Simulation summary

With r2SCAN, we obtain for an O atom (neighbours Zn at 1.96 Å (which has 4 O), Zn at 1.98 Å (5 O), In at 2.08 Å (4 O), Zn at 2.13 Å (4 O); 3.28 Å from the defect) at an O vacancy (charge +1; the missing O was bonded to 2 In and 1 Ga; nearest metals In at 1.1 Å, In at 2.4 Å, Ga at 2.9 Å, Ga at 3.3 Å and Zn at 3.7 Å) in a-InGaZnO4 cooled at a rate of 270 × 10¹² K/s (remark: not checked against measurements; a learned potential made the glass; the structure isn't a minimum in HSE06; this form is never the stable one in HSE06) an isotropic ¹⁷O hyperfine coupling of -51.0 MHz, a principal ¹⁷O hyperfine value (smallest in size) of -37.7 MHz, a principal ¹⁷O hyperfine value (middle in size) of -37.9 MHz and a principal ¹⁷O hyperfine value (largest in size) of -77.6 MHz.